r²SCAN+rVV10 predicts that Ac3SbSe3 in No. 9 has an enthalpy of formation of -2.13 eV atom⁻¹.

r²SCAN+rVV10 gives ordered AgI0.5Br0.5 in No. 141 an enthalpy of formation of -0.34 eV atom⁻¹.